{"formula": "AuO2", "sg": "P42/mnm", "xc": "rVV10", "enthalpy of formation [eV atom⁻¹]": -0.02}
{"formula": "Hf2VCo", "sg": "P4/mmm", "xc": "DFT-PBEsol", "enthalpy of formation [eV atom⁻¹]": -0.15}
{"formula": "BaCaZr2O6", "sg": "P4/mmm", "xc": "MACE-MPA-0+D3(BJ) (machine-learned potential)", "enthalpy of formation [eV atom⁻¹]": -3.38}
{"formula": "Ag3Pt", "sg": "Pm-3m", "xc": "SevenNet-l3i5 (machine-learned potential)", "enthalpy of formation [eV atom⁻¹]": 0.01}
{"formula": "MgTiO3", "sg": "C2/m", "xc": "DFT-PBE", "remark": "doubtful: it includes the strain energy of another functional's geometry", "enthalpy of formation [eV atom⁻¹]": -2.92, "lab value": "MgTiO3 (R-3): formation enthalpy = -1571.8 kJ/mol, or -3.2581 eV/atom (298 K)"}
{"formula": "WHfSe4", "sg": "P3m1", "xc": "rVV10", "enthalpy of formation [eV atom⁻¹]": -0.68}
{"formula": "PdCu2Sn", "sg": "P-6m2", "xc": "rSCAN", "remark": "doubtful: it includes the strain energy of another functional's geometry", "enthalpy of formation [eV atom⁻¹]": 0.10}
{"formula": "NiSeO3F", "sg": "P21/c", "xc": "PBE+U", "enthalpy of formation [eV atom⁻¹]": -1.34}